Simulation summary

compound	system	theory	remark	ν_anh (Morse estimate) [cm^-1]
hydroxylated monoclinic HfO2(-111), with 2.3 terminal OH and 2.3 bridging OH per nm²	band of the O-H stretch of hydrogen-bonded OH bonded to two Hf (the 3rd highest in wavenumber of 3 such; one mode per cell) at the reacting site after the step O-H* + TiCl4 → O-TiCl3* + HCl, 1.3 nm² cell	r2SCAN+rVV10	such values missed their lab check in r2SCAN+rVV10; the product may have lower forms; rough for a hydrogen-bonded group	2762
zinc-blende ZnS(110) with 1 ML of H2S (one per surface Zn), one-third dissociated into SH and H	band of the S-H stretch of hydrogen-bonded SH2 bonded to Zn (the higher in wavenumber of 2 such; one mode per cell) at the reacting site after the step S-H* + SiMe3(NMe2) → S-SiMe3* + HNMe2, cell covering 1.2 square nanometres	r2SCAN+rVV10	the product may have lower forms; rough for a hydrogen-bonded group	1856
GaN(10-10) with NH2 and H coadsorbed one per site on all first-layer Ga and N atoms respectively	band of the symmetric N-H stretch of weakly hydrogen-bonded NH2 bonded to Ga and Hf (one mode per cell) at the reacting site after the step N-H* + HfCl4 → N-HfCl3* + HCl, cell covering 1.0 square nanometres	r2SCAN+rVV10	the product may have lower forms; rough for a hydrogen-bonded group	3234
α-cristobalite SiO2(101) with 4.9 single silanols per nm²	band of the antisymmetric O-H stretch of hydrogen-bonded OH2 bonded to La (one mode per cell) at the reacting site before the step La-O-H* + HfCl4 → La-O-HfCl3* + HCl (earlier: LaCp3 binds at O-H and loses Cp as CpH, then H2O replaces the grafted group's Cp with OH, releasing CpH (twice)), 1.6 nm² cell	r2SCAN+rVV10	such values missed their lab check in r2SCAN+rVV10; other bonds also changed, which the equation doesn't show; rough for a hydrogen-bonded group	3478
OH-terminated α-Al2O3(0001) with 15.3 bridging OH nm⁻²	band of the O-H stretch of hydrogen-bonded OH bonded to two Al (one mode per cell) at the reacting site before the step O-H* + O-SiMe2(NMe2)* → (O)2SiMe2* + HNMe2 (earlier: SiMe2(NMe2)2 binds at O-H and loses NMe2 as HNMe2), cell covering 1.4 square nanometres	r2SCAN+rVV10	such values missed their lab check in r2SCAN+rVV10; rough for a hydrogen-bonded group	2857
(0001) surface of β-Si3N4 bearing 6.0 NH2 and 6.0 NH per square nanometer	band of the symmetric N-H stretch of weakly hydrogen-bonded NH2 bonded to Si (one mode per cell) at the reacting site after the step N-H* + Si(nPr)(OMe)3 → N-Si(nPr)(OMe)2* + MeOH, cell covering 1.5 square nanometres	r2SCAN+rVV10	such values missed their lab check in r2SCAN+rVV10; the product may have lower forms; rough for a hydrogen-bonded group	3325